| crystal | space group | theory | result |
|---|---|---|---|
| LaAu5Ge2 | Immm | DFT (r2SCAN) | imaginary part of the interband dielectric function at 0.5 eV 48; imaginary part of the interband dielectric function at 0.75 eV 38; imaginary part of the interband dielectric function at 1 eV 29; imaginary part of the interband dielectric function at 1.25 eV 23; imaginary part of the interband dielectric function at 1.5 eV 21; imaginary part of the interband dielectric function at 2 eV 19 |
| hexagonal Mg3Ni2IrIn3 | #189 | DFT (r2SCAN) | imaginary part of the interband dielectric function at 3 eV 18; imaginary part of the interband dielectric function at 5 eV 6.2 |